Calculated properties

In7PBi4Sb2 in R3m by SevenNet-l3i5 (machine-learned potential) → formation enthalpy -0.02 eV atom⁻¹
La-Ru-Pb compound La3RuPb in Pm-3m by PBEsol → bulk modulus 57 GPa
SrCuSBr in P4/nmm by CAM-B3LYP → computed lowest direct band-gap energy E_dir 4.916 eV
Ta-Fe compound Ta7Fe in Im-3m by HSE12s → electronic DOS in a window of about ±0.2 eV centered on the Fermi energy 0.968 states/eV per atom